DFT results

amorphous HfO₂ with 6.7 OH/nm², (cyclopentadienyl)tris(dimethylamido)hafnium adsorbed on a full inhibitor layer of CF3COOH (bound by CF3COOH + OH* → C2O2F3* + H2O; 4.2 per nm²), less one molecule per cell,, 1.19 nm² supercell; optB88-vdW//r2SCAN+rVV10 (remark: not checked against measurements; one patch of a glass that a learned potential made); molecular adsorption energy (negative if bound) -1.17 eV
Ru(0001) + (2×2)-O_hcp at θ = 1/4, HfCl4 adsorbed on a full inhibitor layer of butanethiol (bound by BuSH → C4H9S* + ½ H2; 5.7 per nm²), 1.76 nm² supercell; rev-vdW-DF2//r2SCAN+rVV10 (remark: not checked against measurements); molecular adsorption energy (negative if bound) -0.29 eV
bare Cu(111), tricarbonyl(1,3-cyclohexadiene)ruthenium adsorbed on a full inhibitor layer of acetic acid (bound by AcOH → C2H3O2* + ½ H2; 6.7 per nm²), 1.48 nm² cell; r2SCAN+rVV10 (remark: not checked against measurements); molecular adsorption energy (negative if bound) -0.41 eV
SiOCH, modeled as methylated amorphous SiO₂ with 2.8 Si-CH₃ and 1.4 OH per nm², bis(hexafluoroacetylacetonato)copper adsorbed, 2.90 nm² supercell; r2SCAN+rVV10 (remark: not checked against measurements; one patch of a glass that a learned potential made; the slab may have a lower form); molecular adsorption energy (negative if bound) -1.28 eV